Simulation summary

At the RPBE//rev-vdW-DF2 level, the reaction Ru(C6H6)(chd)* → Ru(chd)* + C6H6* on Al-terminated RuAl(100) precovered with 4.3 C2H5 per nm² (1.61 nm² cell, chd: 1,3-cyclohexadiene) (remark: the barrier may be too high, as the path starts above the reactants' lowest state; the saddle has no imaginary mode on a rigid slab; the clean surface's value is doubtful) shows an energy of the transition state less that on the clean surface, both relative to the gas of 2.18 eV. At the rev-vdW-DF2 level, the elementary step Si3H8(ads) + Cl(ads) → SiH3SiH2SiH2(ads) + HCl(ads) on tetragonal WSi2(112) (Si termination) precovered with 8.0 Cl nm⁻² (supercell area of 1.24 nm²) (remark: this method missed its lab check on clean surfaces' barriers; the layer has a lower arrangement that the search missed; the barrier may be too high, as the path starts above the reactants' lowest state; the surface itself rearranges; the layer rearranges into a higher form than its reference, and a lower one may exist; may include a further rebuilding of the surface) shows an energy of the transition state less that on the clean surface, both relative to the gas of 1.48 eV. According to rev-vdW-DF2, the reaction Ru(CO)5* + O* → Ru(CO)4* + CO2* on Ru(0001) precovered with 5.0 O per nm² (1.59 nm² cell) (remark: this method missed its lab check on clean surfaces' barriers; the barrier may be far too high, as the path may not begin at the reactant's lowest pose; the clean surface was searched harder than the layer; the clean surface's cell may differ in width; the clean surface's value is doubtful) has an energy of the transition state less that on the clean surface, both relative to the gas of 2.26 eV. At the r2SCAN+rVV10//rev-vdW-DF2 level, the reaction Sc(acac)3* → Sc(acac)2* + acac* on Al/Sc-terminated Al3Sc(111) precovered with 10.3 Sc per nm² (2.03 nm² cell, acac: acetylacetonate) (remark: the same calculation in rev-vdW-DF2 missed its lab check on clean surfaces' barriers; the saddle has no imaginary mode on a rigid slab; it binds differently on the clean surface) shows an energy of the transition state less that on the clean surface, both relative to the gas of -9.30 eV. According to r2SCAN+rVV10//rev-vdW-DF2, the surface step Ni(PF3)4(ads) → Ni(PF3)3(ads) + PF3(ads) on Ni/Si-terminated NiSi(111) with a preadsorbed H coverage of 2.6 nm⁻² (supercell area of 1.54 nm²) (remark: the same calculation in rev-vdW-DF2 missed its lab check on clean surfaces' barriers; the clean surface was searched harder than the layer) has an energy of the transition state less that on the clean surface, both relative to the gas of 0.57 eV. According to optB88-vdW//rev-vdW-DF2, the reaction Ir(EtCp)(cod)* → Ir(EtCp)* + cod* on Ir(111) precovered with 1.2 (EtCp) per nm² (1.61 nm² cell, cod: 1,5-cyclooctadiene) (remark: the same calculation in rev-vdW-DF2 missed its lab check on clean surfaces' barriers; a lower path, on which other bonds change too, may exist; DFT didn't follow the whole path; it binds differently on the clean surface; the clean surface's value is doubtful) has an energy of the transition state less that on the clean surface, both relative to the gas of 0.31 eV. According to optB88-vdW//rev-vdW-DF2, cleavage of Ta(CH3)3Cl2* into Ta(CH2)(CH3)2Cl2* + H* on a TaSi2(10-12) slab terminated by Si and pre-covered by 3.9 N(CH3)2 per nm² (supercell area of 1.53 nm²) (remark: the same calculation in rev-vdW-DF2 missed its lab check on clean surfaces' barriers; the surface itself rearranges; the layer rearranges into a higher form than its reference, and a lower one may exist; getting through the layer probably has a higher barrier; it binds differently on the clean surface) has an energy of the transition state less that on the clean surface, both relative to the gas of 1.80 eV. According to rev-vdW-DF2, bond scission AlH(CH3)2* → Al(CH3)2* + H* on Al/Ni-terminated NiAl(110) bearing 2.4 coadsorbed dimethylaminopropoxide (dmap) per nm² (1.64 nm² cell, dmap: 1-dimethylamino-2-propoxide) (remark: this method missed its lab check on clean surfaces' barriers; the layer has a lower arrangement that the search missed; only an estimate, as no saddle converged; it binds differently on the clean surface; the clean surface's cell may differ in width; the top lies below the separated reactants or products) has an energy of the transition state less that on the clean surface, both relative to the gas of -0.04 eV. According to rev-vdW-DF2, the reaction SiH2I2* → SiH2I* + I* on Si-terminated NbSi2(10-12) precovered with 9.1 Cl per nm² (1.53 nm² cell) (remark: this method missed its lab check on clean surfaces' barriers; the layer has a lower arrangement that the search missed; the surface itself rearranges; counts from the reactant's rearranged layer; the top may be too high, as its layer is in a higher form than the reactant's; the search may have missed a lower arrangement of the layer; may include a further rebuilding of the surface; it binds differently on the clean surface) has an energy of the transition state less that on the clean surface, both relative to the gas of 3.88 eV. According to RPBE//rev-vdW-DF2, the reaction SiHCl3* → SiHCl2* + Cl* on Si-terminated C54-TiSi2(111) precovered with 3.9 (Cp) per nm² (1.82 nm² cell) (remark: the layer has a lower arrangement that the search missed; the clean surface's cell may differ in width) has an energy of the transition state less that on the clean surface, both relative to the gas of 2.20 eV. At the r2SCAN+rVV10//rev-vdW-DF2 level, the decomposition of Ni(CH2CHCH2)2* to Ni(CH2CHCH2)(CH2CHCH)* + H* over silicon-terminated NiSi2(111) with preadsorbed chlorine (7.8 atoms/nm²) (supercell area of 1.15 nm²) (remark: the same calculation in rev-vdW-DF2 missed its lab check on clean surfaces' barriers; the surface itself rearranges; the layer rearranges into a higher form than its reference, and a lower one may exist; it binds differently on the clean surface) shows an energy of the transition state less that on the clean surface, both relative to the gas of 3.40 eV. According to optB88-vdW//rev-vdW-DF2, SiH4* → SiH3* + H* on Co/Si-terminated CoSi(100) with 2.6 acac per nm² (1.56 nm² cell, acac: acetylacetonate) (remark: the same calculation in rev-vdW-DF2 missed its lab check on clean surfaces' barriers; the barrier may be too high, as the path starts above the reactants' lowest state; the clean surface's cell may differ in width; the clean surface's value is doubtful; the top lies below the separated reactants or products) has an energy of the transition state less that on the clean surface, both relative to the gas of 0.51 eV.